α-AlF3(01-12) with one added AlF3 unit, reaction Al(NH2)3* → Al(NH2)3(g) at the added Al atom (originally bonded to 5 F), 1.92 nm² cell by r2SCAN+rVV10 (remark: not checked against measurements) => desorption energy of the etching product 5.08 eV